HSE06 hybrid DFT run on MgMn3Se3Te (P3m1) (remark: not the ground state) finished: calculated E_gap = 1.3 eV
DFT (PBEsol) run on In2Al3As4Sb (R3m) finished: c33 = 117.6 GPa, c44 = 27.05 GPa, isotropic Poisson ratio (VRH) = 0.281, empirical-model Hv = 4.708 GPa, longitudinal sound velocity vl (polycrystalline) = 4.688 km s⁻¹, polycrystalline transverse sound velocity = 2.588 km s⁻¹